[PBEsol] TiNbRu2Al4 [P-4m2]: energy of formation = -0.4 eV per atom
[r2SCAN+rVV10] MoTe2, sheet, two layers, parallel, Te over Te: ionization potential = 5.0 eV
[SevenNet-0 (machine-learned potential)] PdPtFe2 [Pmmm]: energy of formation = -0.2 eV per atom
[PBE] PtO2, sheet, two layers, turned 180°, O over a deeper O: electron affinity = 5.4 eV
[HSE06] C, sheet, 2L, θ = 0°, C-over-hollow registry (remark: doubtful): work function = 4.3 eV
[PBE] ordered Mg0.25Zn0.25Cd0.5Se [Pc], superlattice, 2/2 stacking: calculated band gap = 1.0 eV
[PBEsol] ordered NiCuAl0.5In0.5 [P3m1], superlattice, 2/2 stacking: energy of formation = 0.1 eV per atom
[PBEsol] RbYbSSe [R3m]: volume = 27 Å³ per atom
[r²SCAN] CuCoNiGe2 [Pm], 2 + 2 superlattice: energy of formation = -0.1 eV per atom
[PBEsol] InAgAuCu [P4/mmm], superlattice, 2/2 stacking: volume = 16 Å³ per atom
[LDA] HfSe2, sheet, parallel bilayer, Se-on-Se stacking: electron affinity = 5.3 eV
[r²SCAN] CuCo2Ge2 [Pmma]: net moment = 0.2 μB per atom